DFT results

amorphous InGaZnO4 of low density (5.24 g/cm³), O atom (bonded to 2 In and 2 Zn; 2.57 Å from the defect) at interstitial H (charge +1; as a hydroxyl; nearest metals Ga at 2.3 Å, Zn at 2.5 Å, In at 2.6 Å, Ga at 2.8 Å and Zn at 3.4 Å); r²SCAN (remark: not checked against measurements; a learned potential made the glass; includes a lasting rearrangement of the glass; without the cell's charged background, about 0.2 eV higher per unit of positive charge; with the core hole its sign may differ); ΔEB(O 1s, initial state) with respect to the pristine-film O average 0.02 eV; initial-state O 1s core-level shift (CLS) from the same atom's binding energy in the pristine structure 0.34 eV
non-crystalline In2O3, O atom (bonded to 4 In; 3.03 Å from the defect) at an O vacancy (charge +2; the missing O was bonded to 3 In; nearest metals In at 2.4 Å, In at 2.6 Å, In at 2.8 Å, In at 3.8 Å and In at 3.9 Å); r²SCAN (remark: not checked against measurements; a learned potential made the glass; without the cell's charged background, about 0.2 eV higher per unit of positive charge; with the core hole its sign may differ); ΔEB(O 1s, initial state) with respect to the pristine-film O average 0.66 eV; initial-state O 1s core-level shift (CLS) from the same atom's binding energy in the pristine structure 0.41 eV
amorphous Ga2O3, O atom (bonded to 3 Ga; 2.55 Å from the defect) at an O vacancy holding one H (charge -1; as H on metal; the missing O was bonded to 3 Ga; nearest metals Ga at 1.8 Å, Ga at 1.9 Å, Ga at 2.4 Å, Ga at 3.3 Å and Ga at 3.6 Å); r²SCAN (remark: not checked against measurements; a learned potential made the glass; metals trap two of the electrons, and in HSE06 such forms are almost never as stable as charge +1; without the cell's charged background, about 0.2 eV higher per unit of positive charge; with the core hole its sign may differ); ΔEB(O 1s, initial state) with respect to the pristine-film O average 0.42 eV; initial-state O 1s core-level shift (CLS) from the same atom's binding energy in the pristine structure 0.16 eV
a-InGaZnO (In:Ga:Zn = 3:1:2), O atom (neighbours Ga at 1.83 Å (which has 4 O), Ga at 2.02 Å (4 O), Zn at 2.12 Å (4 O), In at 2.14 Å (5 O); 1.69 Å from the defect) at an O vacancy (charge +2; the missing O was bonded to 1 In, 1 Ga and 2 Zn; nearest metals Ga at 1.9 Å, In at 2.4 Å, Zn at 2.4 Å, Zn at 2.9 Å and Zn at 3.0 Å); r²SCAN (remark: not checked against measurements; a learned potential made the glass; includes a lasting rearrangement of the glass; without the cell's charged background, about 0.2 eV higher per unit of positive charge; with the core hole its sign may differ); ΔEB(O 1s, initial state) with respect to the pristine-film O average 0.63 eV; initial-state O 1s core-level shift (CLS) from the same atom's binding energy in the pristine structure 0.70 eV
amorphous gallium-zinc oxide (2:1 Ga:Zn), O atom (bonded to 3 Ga; 2.88 Å from the defect) at an O vacancy holding one H (charge +1; as H on metal; the missing O was bonded to 2 Ga and 2 Zn; nearest metals Ga at 1.8 Å, Zn at 2.1 Å, Ga at 2.4 Å, Zn at 2.6 Å and Ga at 3.4 Å); r²SCAN (remark: not checked against measurements; a learned potential made the glass; without the cell's charged background, about 0.2 eV higher per unit of positive charge; with the core hole its sign may differ); ΔEB(O 1s, initial state) with respect to the pristine-film O average 0.65 eV; initial-state O 1s core-level shift (CLS) from the same atom's binding energy in the pristine structure 0.23 eV
a-InGaZnO (In:Ga:Zn = 2:1:3), O atom (bonded to 1 In and 3 Zn; 3.76 Å from the defect) at interstitial H (charge +1; as a hydroxyl; nearest metals Zn at 2.4 Å, Zn at 2.4 Å, In at 2.7 Å, In at 2.8 Å and In at 2.8 Å); r²SCAN (remark: not checked against measurements; a learned potential made the glass; without the cell's charged background, about 0.2 eV higher per unit of positive charge; with the core hole its sign may differ); ΔEB(O 1s, initial state) with respect to the pristine-film O average 0.18 eV; initial-state O 1s core-level shift (CLS) from the same atom's binding energy in the pristine structure 0.44 eV
a-InGaZnO (In:Ga:Zn = 1:3:2), O atom (neighbours Ga at 1.89 Å (which has 5 O), Zn at 1.97 Å (4 O), In at 2.02 Å (4 O); 3.06 Å from the defect) at an O vacancy holding two H (charge 0; as two H on metals; the missing O was bonded to 2 In, 1 Ga and 1 Zn; nearest metals In at 1.6 Å, Ga at 1.8 Å, Zn at 2.7 Å, In at 3.3 Å and Ga at 3.8 Å); r²SCAN (remark: not checked against measurements; a learned potential made the glass; the structure isn't a minimum in HSE06; includes a lasting rearrangement of the glass; with the core hole its sign may differ); ΔEB(O 1s, initial state) with respect to the pristine-film O average -0.41 eV; initial-state O 1s core-level shift (CLS) from the same atom's binding energy in the pristine structure -0.67 eV
a-InGaZnO (In:Ga:Zn = 2:2:1), O atom (neighbours Ga at 1.92 Å (which has 5 O), In at 2.05 Å (5 O), In at 2.12 Å (6 O)), defect-free, quenched sample 4; r²SCAN (remark: not checked against measurements; a learned potential made the glass); ΔEB(O 1s, initial state) with respect to the pristine-film O average -0.49 eV
a-InGaZnO (In:Ga:Zn = 1:1:4), O atom (bonded to 1 In and 3 Zn; 2.85 Å from the defect) at interstitial H (charge -1; as H on metal; nearest metals Zn at 1.6 Å, Zn at 1.8 Å, In at 2.9 Å, Zn at 3.0 Å and In at 3.3 Å); r²SCAN (remark: not checked against measurements; a learned potential made the glass; usually not the lowest form at this charge; without the cell's charged background, about 0.2 eV higher per unit of positive charge; with the core hole its sign may differ); ΔEB(O 1s, initial state) with respect to the pristine-film O average -0.14 eV; initial-state O 1s core-level shift (CLS) from the same atom's binding energy in the pristine structure 0.10 eV
a-InGaZnO (In:Ga:Zn = 2:1:1), O atom (neighbours In at 2.06 Å (which has 5 O), In at 2.10 Å (5 O), In at 2.13 Å (6 O); 2.87 Å from the defect) at an O vacancy holding one H (charge -1; as H on metal; the missing O was bonded to 3 In and 1 Ga; nearest metals In at 1.8 Å, In at 2.4 Å, Ga at 2.6 Å, In at 3.5 Å and In at 3.6 Å); r²SCAN (remark: not checked against measurements; a learned potential made the glass; it may ionize in a larger cell; metals trap two of the electrons, and in HSE06 such forms are almost never as stable as charge +1; includes a lasting rearrangement of the glass; without the cell's charged background, about 0.2 eV higher per unit of positive charge; with the core hole its sign may differ); ΔEB(O 1s, initial state) with respect to the pristine-film O average -0.31 eV; initial-state O 1s core-level shift (CLS) from the same atom's binding energy in the pristine structure -0.68 eV
a-InGaZnO (In:Ga:Zn = 4:2:3), O atom (bonded to 2 In and 2 Zn; 2.72 Å from the defect) at an O vacancy holding two H (charge +2; as one H on metal and a hydroxyl; the missing O was bonded to 3 In and 1 Zn; nearest metals In at 2.0 Å, Zn at 2.1 Å, In at 2.3 Å, In at 2.7 Å and Ga at 3.1 Å); r²SCAN (remark: not checked against measurements; a learned potential made the glass; without the cell's charged background, about 0.2 eV higher per unit of positive charge; with the core hole its sign may differ); ΔEB(O 1s, initial state) with respect to the pristine-film O average 0.28 eV; initial-state O 1s core-level shift (CLS) from the same atom's binding energy in the pristine structure -0.08 eV
amorphous indium-gallium oxide (1:5 In:Ga), O atom (bonded to 3 Ga; 2.70 Å from the defect) at interstitial H (charge -1; as H on metal; nearest metals Ga at 1.5 Å, Ga at 2.5 Å, In at 2.5 Å, Ga at 3.0 Å and Ga at 3.2 Å); r²SCAN (remark: not checked against measurements; a learned potential made the glass; usually not the lowest form at this charge; includes a lasting rearrangement of the glass; without the cell's charged background, about 0.2 eV higher per unit of positive charge; with the core hole its sign may differ); ΔEB(O 1s, initial state) with respect to the pristine-film O average -0.19 eV; initial-state O 1s core-level shift (CLS) from the same atom's binding energy in the pristine structure 0.10 eV